Simulation summary

According to r2SCAN with a full core hole, an O atom (neighbours Ga at 1.87 Å (which has 5 O), Ga at 1.92 Å (3 O), Zn at 1.93 Å (4 O); 3.07 Å from the defect) at an O vacancy (charge 0; the missing O was bonded to 3 Ga; nearest metals Ga at 1.6 Å, Ga at 1.7 Å, Ga at 2.4 Å, Ga at 2.8 Å and Zn at 3.1 Å) in amorphous Ga-Zn oxide (Ga:Zn = 2:1) (remark: such values missed their lab check; a learned potential made the glass; includes a lasting rearrangement of the glass) has an O K-edge XAS onset shift vs. the same atom in the defect-free structure of -0.45 eV and a defect-induced shift of the same atom's O K-edge absorption centroid of 0.09 eV.
According to LAK with a full core hole on r2SCAN geometries, an O atom (of a hydroxyl; neighbours Zn at 1.99 Å (which has 4 O), Zn at 2.03 Å (4 O), Zn at 2.12 Å (6 O); H at 0.986 Å; 0.99 Å from the defect) at interstitial H (charge +1; as a hydroxyl; nearest metals Zn at 2.3 Å, Zn at 2.4 Å, In at 2.5 Å, Zn at 2.5 Å and Zn at 2.6 Å) in amorphous In-Zn oxide (In:Zn = 1:2) (remark: such values missed their lab check; a learned potential made the glass) has an O K-edge XAS onset shift vs. the same atom in the defect-free structure of 1.95 eV and a defect-induced shift of the same atom's O K-edge absorption centroid of 1.16 eV.
At the r2SCAN with a full core hole level, an O atom (neighbours Ga at 1.95 Å (which has 4 O), Ga at 1.99 Å (4 O), Zn at 2.11 Å (5 O), In at 2.33 Å (5 O); 1.64 Å from the defect) at an O vacancy (charge +2; the missing O was bonded to 2 In, 1 Ga and 1 Zn; nearest metals Ga at 1.6 Å, Zn at 1.9 Å, In at 2.5 Å, In at 2.7 Å and In at 3.3 Å) in amorphous In-Ga-Zn oxide (In:Ga:Zn = 2:1:2) (remark: such values missed their lab check; a learned potential made the glass; includes a lasting rearrangement of the glass) shows an O K-edge XAS onset shift vs. the same atom in the defect-free structure of -0.98 eV and a defect-induced shift of the same atom's O K-edge absorption centroid of 0.01 eV.
At the r2SCAN with half a core hole level, an O atom (of a hydroxyl; neighbours In at 2.26 Å (which has 6 O), In at 2.32 Å (6 O); H at 0.973 Å; 0.97 Å from the defect) at interstitial H (charge +1; as a hydroxyl; nearest metals In at 2.5 Å, Ga at 2.6 Å, In at 2.6 Å, Ga at 2.8 Å and In at 2.8 Å) in amorphous In-Ga oxide (In:Ga = 2:1) (remark: such values missed their lab check; a learned potential made the glass) shows an O K-edge XAS onset shift vs. the same atom in the defect-free structure of 1.65 eV and a defect-induced shift of the same atom's O K-edge absorption centroid of 1.26 eV.